## Cd2SnSiAs4 (I-42m, no. 121)
vdW-DF-cx results
remark: doubtful: it includes the strain energy of another functional's geometry
ΔHf: -0.02 eV/atom

## intermetallic Sr3CaGa2 (P4/mmm, no. 123)
BEEF-vdW results
ΔHf: -0.26 eV/atom

## AlIn2Se2S2 (C2/m)
SCAN results
remark: doubtful: it includes the strain energy of another functional's geometry
ΔHf: -0.68 eV/atom

## In2STe2 (I4_1md, no. 109)
DFT (LDA) results
ΔHf: -0.31 eV/atom

## HfGe (P63/mmc), started as NiAs type
hybrid DFT (HSE06) results
remark: doubtful: it includes the strain energy of another functional's geometry
ΔHf: -0.57 eV/atom

## Ti2CN (Pmmn, no. 59)
PET-MAD-S 1.6 (machine-learned potential) results
ΔHf: -1.57 eV/atom

## CaSeO4 (Pmn2_1, no. 31)
hybrid DFT (HSE06) results
remark: doubtful: it includes the strain energy of another functional's geometry
ΔHf: -1.71 eV/atom
expt.: CaSeO4 (phase not stated): formation enthalpy -265.25 kcal/mol (298 K)

## AsP3O4F4 (P1, no. 1)
r2SCAN+D3(BJ)-ATM results
ΔHf: -1.94 eV/atom

## intermetallic ZrPtZn (P-62m, no. 189)
hybrid DFT (HSE06) results
ΔHf: -0.94 eV/atom

## Nb2Mo2CN2 (Imm2, no. 44)
vdW-DF2 results
ΔHf: -0.47 eV/atom

## La2ZnNiSb2 (lanthanum zinc nickel antimonide) (P-6m2, no. 187)
DFT (r2SCAN) results
ΔHf: -0.89 eV/atom

## Y2GeMoO8 (I-4, no. 82)
hybrid DFT (HSE06) results
ΔHf: -2.74 eV/atom

## KCd4Sb3 (potassium cadmium antimonide) (P4/mmm, no. 123)
MS0 results
ΔHf: -0.18 eV/atom

## intermetallic LaCoAl5 (P4/mmm, no. 123)
r2SCAN+rVV10 results
remark: doubtful: it includes the strain energy of another functional's geometry
ΔHf: -0.35 eV/atom

## KNaLi2Be4Sb4 (C2/m)
PET-OMAD-S (machine-learned potential) results
ΔHf: -0.22 eV/atom

## intermetallic PdCd2 (I4/mcm, no. 140)
DFT (LDA) results
remark: doubtful: it includes the strain energy of another functional's geometry
ΔHf: -0.25 eV/atom